Computed values

We ran rev-vdW-DF2 on SiBrI2* on Si-terminated NbSi2(10-12) and found that its net Bader charge of the adsorbate is -0.45 e, its Δφ on adsorption at 1.53 nm² per adsorbate is 0.10 eV and its highest harmonic vibrational frequency of the adsorbate is 383 1/cm.

When C (Fd-3m) (under a constant hydrostatic tension of 2 GPa, in shear on (111) along [11-2], other stresses relaxed, stress and strain counted from the hydrostatic state) is calculated with RPBE, the shear force per unit deformed area at 21% shear strain is 76.2 GPa, the shear force per unit deformed area at 24.5% shear strain is 82.3 GPa, the shear force per unit deformed area at 28% shear strain is 86.5 GPa, the shear force per unit deformed area at 30.2% shear strain is 88.3 GPa, the shear force per unit deformed area at 31.5% shear strain is 88.0 GPa and the shear force per unit deformed area at 32.4% shear strain is 86.6 GPa.

We ran B3LYP-D4/C-PCM with no outer waters on [Ga(NH3)6]3+ (solvent: water) (octahedral, singlet) and found that its bond length r(N-H) at the H bearing the most positive charge is 1.025 Å, its vibrational ZPE is 614.7 kJ/mol, its harmonic vibrational frequency for symmetric stretching of the bonds to gallium is 437 1/cm and its coordination number of Ga is 6.

We ran DFT-r2SCAN on an In atom (bonded to 6 O; 3.91 Å from the defect) (the higher in shift of 2 such) at an O vacancy holding one H (charge -1; as H on metal; the missing O was bonded to 2 In and 2 Zn; nearest metals In at 2.0 Å, Zn at 2.0 Å, In at 2.5 Å, Zn at 2.8 Å and Ga at 3.6 Å) in InGaZnO4 (amorphous) (remark: not checked against measurements; a learned potential made the glass; it may ionize in a larger cell; metals trap two of the electrons, and in HSE06 such forms are almost never as stable as charge +1; without the cell's charged background, about 0.2 eV higher per unit of positive charge; with the core hole its sign may differ) and found that its initial-state ΔBE(In 1s) vs. the In mean in the defect-free film is 0.29 eV and its In 1s BE shift (initial state only, same atom, defective minus pristine) is 0.26 eV.

We ran optB88-vdW//rev-vdW-DF2 on the reaction RuO(PhEt)* → RuO* + PhEt* on Ru(0001) (PhEt: ethylbenzene) (remark: the same calculation in rev-vdW-DF2 missed its lab check; DFT didn't follow the whole path; an earlier saddle may be higher) and found that its activation energy (E_a) relative to the adsorbed reactant state is 0.77 eV.

When the (Sn_Ga–V_Ga) defect complex in wurtzite GaN (charge -1, spin 1/2, about C1 symmetry, nucleus: Ga with 4 N at 1.95 Å, 3.48 Å from the atom with the most spin) is calculated with DFT-HSE06, the C_Q(⁶⁹Ga) is 2.14 MHz, the electric field gradient asymmetry parameter is 0.63, the net unpaired spin inside the atomic Voronoi polyhedron is -0.001 electrons and the p-projected spin magnetization within the atom's PAW sphere is -0.001 electrons.

When the reaction O-H* + Ru(cymene)(chd) → O-Ru(chd)(cymene·H)* (Ru(cymene)(chd) = (1,3-cyclohexadiene)(p-cymene)ruthenium) at a full inhibitor layer of acetic acid (bound by AcOH + OH* → C2H3O2* + H2O; 0.7 per nm²) on SiOCH, modeled as methylated amorphous SiO2 with 2.8 Si-CH3 and 1.4 OH per nm² (1.45 nm² cell) is calculated with r²SCAN+rVV10 (remark: an unconfirmed saddle; one patch of a glass that a learned potential made; the slab may have a lower form), the H–C distance between the reacting atoms in the transition state is 1.28 Å, the Ru–O distance between the reacting atoms in the transition state is 2.06 Å, the O–H distance between the reacting atoms in the transition state is 1.36 Å and the Ru–C distance between the reacting atoms in the transition state is 3.25 Å.

When a W_Hf center in ordered Hf0.5Zr0.5O2 (No. 2) (an ordered alloy) is calculated with DD-RSH-CAM (remark: spin-orbit coupling matters here, and is left out; less sure for a partly filled d or f shell; a charge may not be stable; the carriers may be the host's own), the trap level E_t − E_v (2-/-) is 6.23 eV and the trap depth E_c − E_t (2-/-) is 0.28 eV.